transition-state theory on ωB97M-V//r²SCAN+rVV10 predicts that the reaction Ge-H* + PH3 → Ge-PH2* + H2 on dimerized Ge(100)-(2×1) surface saturated with one H atom per dimer atom (1.28 nm² cell, gas at 10 Pa) (remark: r2SCAN+rVV10 missed its lab check on sticking probabilities; with estimated vibrations) has a log10 of the net rate per site in s⁻¹ at 150 °C, ignoring competing reactions of -25.5, a log10 of the net rate per site in s⁻¹ at 250 °C, ignoring competing reactions of -20.3, a log10 of the net rate per site in s⁻¹ at 350 °C, ignoring competing reactions of -16.8 and a log10 of the net rate per site in s⁻¹ at 450 °C, ignoring competing reactions of -14.2.
HSE06 on r²SCAN geometries predicts that an H atom (neighbours Zn at 1.69 Å (which has 4 O), In at 2.20 Å (5 O); nearest O at 2.42 and 2.42 Å) with the most spin in its sphere at interstitial H (charge 0; as H on metal; nearest metals Zn at 1.7 Å, In at 2.2 Å, Zn at 2.6 Å, Ga at 3.0 Å and Ga at 3.2 Å) in amorphous In-Ga-Zn oxide (In:Ga:Zn = 5:1:3) (remark: a learned potential made the glass; the structure isn't a minimum in HSE06; this form is never the stable one in HSE06) has a s-channel spin population in the atom's projector augmented-wave sphere of 0.248 electrons.
r²SCAN gives S on the Al sublattice at the Σ5 (310)[001] symmetric tilt GB of Cu3Au-type Al3Sc (most stable site, one solute atom per 1.06 nm²) a distance between the sulfur solute and its closest aluminum neighbor of 2.29 Å, a distance between the sulfur solute and its closest scandium neighbor of 2.58 Å and a volume of the Voronoi polyhedron around the S solute of 16.4 Å^3.
ωB97M-V//ωB97X-D3(BJ) gives the gas-phase dissociation GeCp(OH)⁺ (rearranged) → Ge(OH)⁺ + Cp (remark: not checked against measurements) a dissociation energy D_0 of 1.36 eV.
ωB97M-V//r²SCAN+rVV10 predicts that the reaction Si(nPr)(OMe)3 → Si(nPr)(OMe)2* + OMe* (Si(nPr)(OMe)3 = trimethoxy(propyl)silane) on monoclinic ZrO2(-111), hydroxylated (4.5 bridging OH per nm²) (1.33 nm² cell) (remark: not checked against measurements) has a reaction energy before product desorption, relative to the separated reactants of -1.98 eV.
ωB97M-V//ωB97X-D3(BJ) predicts that the abstraction TiCl4(g) + H(g) → TiCl3(g) + HCl(g) has an Eckart tunneling correction factor for the highest transition state at 100 °C of 6.1, an Eckart tunneling correction factor for the highest transition state at 200 °C of 2.9, an Eckart tunneling correction factor for the highest transition state at 300 °C of 2 and an Eckart tunneling correction factor for the highest transition state at 400 °C of 1.7.
r²SCAN+rVV10 predicts that the reaction O-MoCl4* + MeOH → O-MoCl3(OMe)* + HCl (co-reactant's ligand exchange; following O-H* + MoCl5 → O-MoCl4* + HCl; the grafted Mo is bonded to one O of the surface) on SiO2(101) surface (α-cristobalite) bearing 4.9 OH/nm² as single silanols (1.63 nm² cell) (remark: this method missed its lab check on barriers; the saddle may be that of another motion) has an energy barrier measured from the adsorbed state of 0.73 eV, an apparent barrier referenced to separated reactants of -0.49 eV, a reverse activation barrier measured from the adsorbed final state of 0.05 eV and an overall energy barrier including desorption (largest rise from any state to a later one) of 1.31 eV.
optB88-vdW//rev-vdW-DF2 gives the reaction CoCp(CO)2* → Co(cyclo[CCHCHCHCH])(CO)2* + H* on Al/Co-terminated CoAl(110) (remark: this method puts whole depositions too far uphill; the program warned about an electronic state) a reaction energy at infinite separation of the adsorbed species of -0.24 eV.
r²SCAN+rVV10 gives the reaction Ru(EtCp)2 → C14H17Ru* + H* (by C-H scission, on the surface's metal atoms; Ru(EtCp)2 = bis(ethylcyclopentadienyl)ruthenium) on ruthenium (0001) surface with an ordered (2×2) oxygen adlayer in hcp hollows at 1/4 monolayer coverage (1.01 nm² cell) a C–H separation at the saddle point for the bond that breaks of 1.66 Å, a lower limit of the transition-state imaginary frequency of 771 cm⁻¹ and a ZPE contribution to the energy of the transition state measured from the separated reactants of -0.22 eV.
binary-encounter-Bethe (BEB) theory on Hartree-Fock orbitals with an ωB97M-V threshold gives gaseous ZnCl2(py) (name: dichloro(pyridine)zinc) (remark: not checked against measurements) an electron collisional ionisation rate coefficient in a Maxwellian plasma with kT_e = 2 eV of 3.9e-16 m³/s, an electron collisional ionisation rate coefficient in a Maxwellian plasma with kT_e = 3 eV of 3.5e-15 m³/s, an electron collisional ionisation rate coefficient in a Maxwellian plasma with kT_e = 5 eV of 2.4e-14 m³/s and an electron collisional ionisation rate coefficient in a Maxwellian plasma with kT_e = 10 eV of 1.3e-13 m³/s.
RPBE on rescaled rev-vdW-DF2 geometries gives a substitutional Ti impurity at a lattice site 3.1 Å beneath the (100) surface of W (remark: the same calculation in rev-vdW-DF2 missed its lab check on pure metals) an E_f(Ti_W) with respect to solid Ti and W of -0.70 eV and an energy change on moving the impurity to this site from an equivalent site 4.6 Å below the surface of -0.28 eV.
r²SCAN with spin–orbit coupling predicts that Hg3Tl (space group Pm-3m) (r2SCAN structure) has a Sharvin conductance per unit area through the (001) plane of 0.521 ×10¹⁵ S/m², a Sharvin conductance per unit area through the (110) plane of 0.523 ×10¹⁵ S/m² and a Sharvin conductance per unit area through the (111) plane of 0.533 ×10¹⁵ S/m².
r²SCAN+rVV10 gives the reaction [C4H10O3P]H* + HfI4 → [C4H10O3P]HfI3* + HI at a full inhibitor layer of butylphosphonic acid (bound by BuPO3H2 + OH* → PC4H10O3* + H2O; 3.3 per nm²) on amorphous HfO2 with 6.7 OH per 100 Å² of surface (1.19 nm² cell) (remark: not checked against measurements; one patch of a glass that a learned potential made; the top may be a constrained point on the way into the layer) a transition-state energy referenced to the reactants at infinite separation of -0.39 eV.
rev-vdW-DF2 predicts that dicobalt hexacarbonyl tert-butylacetylene adsorbed on bare C54-TiSi2(001) (coverage 0.64 per nm², intact) (remark: not checked against measurements; partly dissociated, with a bond stretched by over 18%; the thin slab distorts; the surface is metastable, as it has a lower form) has a ΔE_ads (negative means binding) of -4.75 eV.
rev-vdW-DF2 gives Sn in place of one Co atom in the top plane of the ferromagnetic Co(0001) surface a height of Sn relative to the top atomic plane of the clean surface of 0.75 Å, an off-site displacement of Sn of 0.75 Å, a nearest Sn–Co separation of 2.63 Å, a partial charge on Sn from Bader analysis of 0.23 e, a change in the slab's magnetic moment of -2.6 μB and a maximum displacement of the host atoms of 0.05 Å.
r²SCAN gives an unsaturated bond on a Ge atom bonded to three other Ge atoms, close to the interface of GeO2 on Ge(001) (0.9 Å into the Ge from interface 1, total charge 0, reaction: Ge-H + HF → Ge-F + H2) (remark: one path at one site in one model; not checked against measurements) a barrier for the forward reaction of 1.70 eV, an energy of the transition state relative to the final state of 1.42 eV and an energy change of the reaction (products minus reactants) of 0.28 eV.
r²SCAN gives Cl-for-Ir substitution at the CSL interface of IrAl(110) and WC-type TaN(0001) (Ta-terminated) (one solute atom per 1.14 nm², matched at 9:16 surface cells, rotated by 5.9°, TaN strained by -0.4% and -4.2%) (remark: not checked against measurements; an idealized interface, with no sites tried inside the TaN) an energy change on moving the solute from a substitutional site in bulk IrAl to the most stable segregation site of -1.85 eV.
r²SCAN+rVV10 predicts that a free-standing (110) film of 12 cation layers cut from anatase (I41/amd) TiO2 (bare) (remark: not checked against measurements; these methods wrongly put other TiO2 phases below rutile) has an E − E_bulk(rutile, P42/mnm) of 397.1 meV per cation and a relative energy of the corresponding bulk phase (bulk rutile, P42/mnm, taken as zero) of -4.3 meV per cation.
rev-vdW-DF2 gives an ordered monolayer of the sulfonic acid C4H10O3S (R-SO3H → RSO3* + H*, R = butyl, H* on a surface anion) on clean (0001) facet of α-phase Al2O3 (2.56 molecules per nm², 1 per cell) (remark: not checked against measurements) a grafting energy per molecule from the vapour onto the ungrafted surface (favourable when negative) of -3.17 eV and a SAM formation energy per area vs the unfunctionalized surface and gas-phase precursor (favorable when negative) of -8.1 eV/nm².
optB88-vdW on rev-vdW-DF2 geometries gives an ordered monolayer of the alkyne C6H10 (R-C≡CH → RCC* + ½ H2, R = butyl) on unmodified TiN (100) surface (4.48 molecules per nm², 2 per cell) (remark: this kind of calculation missed its lab check; such changes were mostly too negative; noisy by about 0.05 eV) a work-function modification Δϕ due to the coating of 0.90 eV.
scalar-relativistic MP2 predicts that a two-atom system of uncharged Li and Pt in free space (lowest electronic state found, classical scattering by the repulsive part of the potential, by centre-of-mass energy) (remark: not checked against measurements) has a diffusion cross-section Q⁽¹⁾ at E = 100 eV of 2.08 Å², a diffusion cross-section Q⁽¹⁾ at E = 300 eV of 1.15 Å², a diffusion cross-section Q⁽¹⁾ at E = 1000 eV of 0.532 Å² and a diffusion cross-section Q⁽¹⁾ at E = 3000 eV of 0.226 Å².
LAK on r²SCAN geometries gives an O atom (bonded to 1 In and 3 Zn; 3.94 Å from the defect) at interstitial H (charge +1; as a hydroxyl; nearest metals Zn at 2.5 Å, In at 2.6 Å, In at 2.7 Å, In at 2.9 Å and In at 3.2 Å) in amorphous indium gallium zinc oxide with an atomic ratio of In:Ga:Zn = 2:1:1 (remark: such values missed their lab check; a learned potential made the glass) a C_Q (e²qQ/h) of ¹⁷O of -2.39 MHz.
HSE06 gives model 2 of the a-SiO2/a-InGaZnO4 interface with a nearby O vacancy and added S (1.3 Å into the amorphous InGaZnO4 from interface 2) (remark: one site in one model; its depth differs with its charge) a spin-only total magnetic moment of the supercell, charge state +3 of 1 μ_B, a shortest bond length of the S atom, to O, charge state +3 of 1.594 Å, an IAO partial charge on S (charge state +3) of 0.51 e and a max. Hirshfeld spin per atom (S, q = +3) of 0.50 μ_B.
ωB97M-V//ωB97X-D3(BJ) gives the gas-phase dissociative ionization e⁻ + InMe2(NC4H8) → InMe2 + NC4H8⁺ (rearranged) + 2 e⁻ (ligand: pyrrolidino) (remark: not checked against measurements) a thermodynamic threshold (T = 0 K) of 7.84 eV.
HSE06 gives a pair made of an interstitial hydrogen atom and a germanium substitutional in c-elemental silicon (charge 0, spin 1/2, about C3v symmetry, nucleus: Si with 4 Si at 2.36 Å, 4.46 Å from the atom with the most spin, mean of 3 alike) (remark: this charge is never the stable one; probably depends on the cell's size) an atomic spin population (Voronoi partitioning) of 0.004 electrons and a net s-electron spin within the atom's projector augmented-wave sphere of 0.001 electrons.
ωB97M-V/SMD//B3LYP-D4 predicts that hydrolytic Si–N scission mediated by aqueous H3PO4 in a Si(NH2)3-NHSiF3 cluster representing silicon nitride (3 further explicit waters, etchant at 1 mol/L, associative path) (remark: this method missed its lab check) has a ΔG of the fifth intermediate (adduct) vs. separated reactants at 25 °C of -8.2 kJ mol⁻¹, a Gibbs energy of the sixth activated complex (Si-N cleavage) minus the summed Gibbs energies of the isolated reactants at 25 °C of 2.9 kJ mol⁻¹ and a ΔGPC relative to isolated reactants (T = 25 °C) of -89.7 kJ mol⁻¹.
ωB97M-V without VV10//ωB97X-D3(BJ) predicts that gaseous Hf(NMe2)2(OMe) (name: bis(dimethylamido)(methoxo)hafnium) has a μ_tot of 0.40 D.
a mean-field microkinetic model on r²SCAN+rVV10//rev-vdW-DF2 (worse than guessing on published processes) predicts that thermal ALD of Ir on Ir(111) from Ir(MeCp)(chd), then N2O (doses: 10 Pa for 2 s then 100 Pa for 10 s, with 5 s purges, chd: 1,3-cyclohexadiene) (remark: this model missed its lab check; the model has no sink for the precursor's carbon, so any that stays limits growth; self-limited growth) has a net Ir atom uptake per ALD cycle at 400 °C of 1.7 atoms/nm².
rev-vdW-DF2 gives the reaction CHCHCHCHCH* → CHCHCHCCH* + H* on Cu(111) (remark: this method missed its lab check; the barrier may be too low, as DFT didn't follow the whole path) an energy barrier for the surface reaction from the adsorbed initial state of 1.34 eV.
r²SCAN predicts that an O atom (bonded to 3 In and 1 Zn; 3.77 Å from the defect) at an O vacancy (charge +2; the missing O was bonded to 3 In; nearest metals In at 2.2 Å, In at 2.2 Å, In at 2.7 Å, In at 3.4 Å and In at 3.6 Å) in amorphous In-Ga-Zn oxide (In:Ga:Zn = 3:1:1) (remark: not checked against measurements; a learned potential made the glass; includes a lasting rearrangement of the glass; without the cell's charged background, about 0.2 eV higher per unit of positive charge; with the core hole its sign may differ) has an initial-state O 1s core-level shift (CLS) from the mean O binding energy in the defect-free film of 0.37 eV and a defect-induced initial-state shift in the O 1s binding energy of the same atom of 0.31 eV.
a collision-limit estimate on ωB97M(2)//PBE0-D3(BJ) gives the gas-phase reaction P(NH2)3 → P(NH2)2 + NH2 (remark: not checked against measurements) a log10 of an upper bound on the high-pressure rate constant in s⁻¹ at 200 °C of -19.8, a log10 of an upper bound on the high-pressure rate constant in s⁻¹ at 300 °C of -13.1 and a log10 of an upper bound on the high-pressure rate constant in s⁻¹ at 400 °C of -8.4.
HSE06 gives an N dangling bond (backed by two Si) with added H near the interface of nitrided SiO2 on Si0.75Ge0.25(110) strained to Si (0.2 Å into the Si0.75Ge0.25 from interface 2) (remark: one site in one model; shallow levels aren't counted; a lower structure may be missing) a charge state with the lowest formation energy at every Fermi level in the Si0.75Ge0.25 gap of 0.00 e.